According to r2SCAN molecular dynamics, one impact of a neutral 5 eV H atom on monolayer WSe<sub>2</sub> (incident along the normal, on a line that passes 0.51 Å from Se at the top and 1.48 Å from W 1.7 Å below the top, slab at 0 K) (remark: one trajectory, not a mean) has a maximum depth d<sub>max</sub> of H below the topmost host atom (negative above it) of -0.86 angstrom, a distance of closest approach between the projectile and any Se atom of 1.08 angstrom, a distance of closest approach between the projectile and any W atom of 2.84 angstrom, a largest recoil energy imparted to any one selenium atom of the target of 0.13 eV and a largest recoil energy imparted to any one tungsten atom of the target of 0.02 eV.